According to r²SCAN+rVV10, KPO3 (Pbcm) has a shear modulus of elasticity of 27.8 GPa and an elastic modulus (E) of 69.1 GPa.